Calculated properties

formula  space group  case  functional  remark  result
V_O defect in the interface region of a-Al₂O₃ on a-InGaZnO₄  -  6.4 Å into the amorphous InGaZnO4 from interface 1, total charge 0, reaction: the O vacancy + H2 → 2 H on its cations  HISS  one path at one site in one model; an end point may not be fully relaxed; not checked against measurements  reaction energy 0.39 eV
SiC  P63mc  recoiling C atom, 4H polytype, on one of the polytype's inequivalent sites, bonded to 4 Si, 192-atom cell at 0 K, kicked along [0.59 -1 0.41 -0.04], 34° from pointing at a bonded neighbour, on a line that passes 0.4 Å from the C atom 3.0 Å ahead  r2SCAN molecular dynamics  -  peak kinetic energy of the most energetic secondary recoil for a primary recoil of 29.7 eV 4.3 eV
free-standing wurtzite (P6_3mc) GaN(10-10) slab with 3 cation layers  -  clean slab  one-shot HSE06 on r2SCAN+rVV10 orbitals and geometries  not checked against measurements  surface energy γ (mean of both faces) 1.76 J m⁻²; E − E_bulk(wurtzite, P63mc) 605.2 meV per cation
amorphous SiO₂ with an amorphous Al₂O₃ overlayer  -  O atom (bonded to 3 Al at 1.77 to 1.88 Å; 2.3 Å from the defect's centre; 3.7 Å into the amorphous Al2O3 from the interface) at interstitial H (charge -1; 2.2 Å into the amorphous Al2O3 from the interface) in a stack  HSE06 ΔSCF  atoms' shifts narrowly missed their lab check; one small model of the interface; includes a wider rearrangement of the stack  O 1s core-electron binding energy shift (ΔCEBE), zeroed at the interior average of the amorphous Al₂O₃ film without the defect -0.30 eV